La₃NiPt₂Zn₃ intermetallic (P6̄2m) by r²SCAN → resistivity × MFP, worst axis 21.4 ×10⁻¹⁶ Ω m²